First-principles data

formula, symmetry, functional, remark, highest zone-center phonon frequency [cm-1]
Co5 Ir1, No. 8, DFT (PBEsol), without LO-TO splitting, 308
Co1 Ni5 Rh4, No. 12, PET-OMat-S (machine-learned potential), without LO-TO splitting, 253
Ag1 Mg2 Sr1, No. 63, DFT (PBEsol), without LO-TO splitting, 216
Co1 Cu1 S2, No. 166, DFT (PBEsol), without LO-TO splitting, 442
Ag3Cu4, I4/mmm, EAM (force field), without LO-TO splitting, 243
Ag5 Ir1 Sc6, No. 65, DFT (PBEsol), without LO-TO splitting, 249
Ag1 Ni1 Zn4, No. 12, DFT (PBEsol), without LO-TO splitting, 236
Cs2Rb2OAt2, I4/mmm, PET-MAD-S 1.6 (machine-learned potential), without LO-TO splitting, 225
Ag6 Ca1 La2, No. 191, PET-OMat-S (machine-learned potential), without LO-TO splitting, 156
Ni1 Ru1 Sc1 Zn1, No. 216, DFT (PBEsol), without LO-TO splitting, 239
Fe3 Ga1 Ni4, No. 139, SevenNet-l3i5 (machine-learned potential), without LO-TO splitting, 261
Au5 Cu6 Mn1, No. 71, SevenNet-0 (machine-learned potential), without LO-TO splitting, 178